{"compound": "tetragonal ordered In0.5Al0.5P", "space_group": "P-4m2", "system": "W(Al) defect", "method": "DFT (r2SCAN)", "closest tungsten–phosphorus distance, charge state +1 [Å]": 2.37, "W dopant offset from the lattice site at q = +1 [Å]": 0.01, "closest tungsten–phosphorus distance, charge state -1 [Å]": 2.34, "W dopant offset from the lattice site at q = -1 [Å]": 0.00}